{"compound": "MgSb2S4", "space_group": "C2/m", "method": "r2SCAN+rVV10", "effective mass of holes in the c direction [m₀]": 0.49, "effective mass of holes normal to the (100) plane [m₀]": 1.5, "mh* along b [m₀]": 1.7}
{"compound": "AsErOZn", "space_group": "P4/nmm", "method": "r2SCAN meta-GGA", "in-plane (ab) hole effective mass [m₀]": 0.28, "effective mass of holes in the c direction [m₀]": 1.9}
{"compound": "O6PtRu2", "space_group": "P-3m1", "method": "r2SCAN meta-GGA", "in-plane (ab) hole effective mass [m₀]": 3.8, "effective mass of holes in the c direction [m₀]": 1.3}
{"compound": "Bi2S5Tl4", "space_group": "Pnma", "method": "r2SCAN+rVV10", "mh* along b [m₀]": 0.40, "mh* along a [m₀]": 0.51, "effective mass of holes in the c direction [m₀]": 1.2}